{"compound": "clean Al(111) surface after addition of 1.2 F/nm²", "system": "recoil ejection of AlF from the surface, 2.57 eV center-of-mass recoil of AlF along the outward normal, with its Al atom 1.69 Å below the highest atom and 6 Al-Al bonds to the substrate, cell area 0.83 nm², T = 0 K, one trajectory", "method": "r²SCAN molecular dynamics", "force pulling the AlF back (at 16.17 fs) [eV/Å]": 0.45, "force pulling the AlF back (at 33.45 fs) [eV/Å]": 1.21, "force pulling the AlF back (at 52.62 fs) [eV/Å]": 1.37, "force pulling the AlF back (at 75.51 fs) [eV/Å]": 1.08, "force pulling the AlF back (at 108.2 fs) [eV/Å]": 0.50, "force pulling the AlF back (at 157.23 fs) [eV/Å]": 0.20}